## monoclinic HfO2 (space group P21/c), Se on O's site, on the O site with 4 Hf neighbours at a mean 2.20 Å, net spin 0 μB at charge +6 and 1 μB at charge +5, in a metastable form at charge +6
DD-r2SCAN results
remark: it has rearranged away from the named sites; a lower electronic state was found; one charge is never the lowest (negative U); an unsure charge correction; other motions may carry the capture; the carrier changes its orbital on the way; one vibration describes it poorly; such barriers missed their lab check, and real ones can be far lower
ΔE_b for e⁻ capture (Marcus), initial charge state +6: 0.91 eV

## diamond cubic Si (space group No. 227), C–vacancy pair, total magnetization (μB): 0 for q = 0, 1 for q = -1
r²SCAN results
remark: the spin is unsure; may be a broken-symmetry spin state; other motions may carry the capture; such barriers missed their lab check, and real ones can be far lower
ΔE_b for e⁻ capture (Marcus), initial charge state 0: 0.24 eV